1. orthorhombic Tl3LiFr2Cl6 in Amm2, #38: r2SCAN+rVV10 hole mass (harmonic mean over directions) 0.815 m_e
2. monoclinic YLi2SbTe2Se2 in P2/m, #10: DFT (PBEsol) hole mass (harmonic mean over directions) 0.240 m_e, shear modulus (Hill average) 23.06 GPa, Young's modulus (Hill average) 57.53 GPa, highest zone-centre vibration of the computed cell 308.0 cm⁻¹, Poisson's ratio (Hill average) 0.247, longitudinal speed of sound in a polycrystal 3.616 km/s
3. MgYNO in P4/mmm: LAK (remark: doubtful) hole mass (harmonic mean over directions) 0.397 m_e
4. triclinic ordered CaZn0.75Hg0.25As in P1, #1: r2SCAN meta-GGA hole mass (harmonic mean over directions) 0.584 m_e, highest zone-centre vibration of the computed cell 223.2 cm⁻¹, energy of mixing from CaZnAs and CaHgAs in the C2/m structure -8.381 meV/atom
5. rhombohedral TlAlK2I6 in R3, #146: DFT-LDA (remark: doubtful) hole mass (harmonic mean over directions) 1.343 m_e
6. PbSnSTe in P21/m: r2SCAN meta-GGA hole mass (harmonic mean over directions) 0.127 m_e
7. hexagonal LaTeF in P-6m2, #187: DFT-LDA hole mass (harmonic mean over directions) 0.284 m_e, shear modulus (Hill average) 44.30 GPa, Young's modulus (Hill average) 112.9 GPa, elastic constant C11 151.1 GPa, elastic constant C12 72.92 GPa
8. cubic rubidium hexafluorogermanate in Fm-3m, #225, fixed Cs2GeF6 cell: DFT-LDA (remark: doubtful) hole mass (harmonic mean over directions) 8.236 m_e
9. rhombohedral Ge2Bi2STe4 in R3m, #160: DFT-LDA hole mass (harmonic mean over directions) 0.525 m_e
10. monoclinic ordered Hg0.25Zn0.75Te0.25S0.75 in Cm, #8: r2SCAN+D3(BJ) hole mass (harmonic mean over directions) 0.316 m_e, energy of mixing from HgZn3S4 and HgZn3Te4 in the Cm structure 29.84 meV/atom
11. tetragonal ordered Cs0.5Rb0.5BrF in I4mm, #107: r2SCAN+D3(BJ) hole mass (harmonic mean over directions) 2.423 m_e
12. tetragonal Cd3SnTe4 in I-42m, #121: AM05 hole mass (harmonic mean over directions) 0.630 m_e
13. cubic KRbO in F-43m, #216: DFT-LDA (remark: doubtful) hole mass (harmonic mean over directions) 2.994 m_e
14. tetragonal InLi2AsS4 in I-42m, #121: DFT-LDA hole mass (harmonic mean over directions) 0.280 m_e
15. tetragonal KHSe in I4mm, #107: rev-vdW-DF2 hole mass (harmonic mean over directions) 0.898 m_e
16. Ca2Zn5O7 in R3m: r2SCAN meta-GGA hole mass (harmonic mean over directions) 1.007 m_e